DFT results

1. CuTaO3 (R-3c): GGA-PBE G_H 62.33 GPa, Young's modulus (Voigt–Reuss–Hill average) 170.1 GPa, highest Gamma-point phonon wavenumber of the calculated cell 813.1 cm^-1, ν_VRH 0.364, speed of sound (longitudinal, polycrystalline) 5.823 km/s, v_t (polycrystal) 2.693 km/s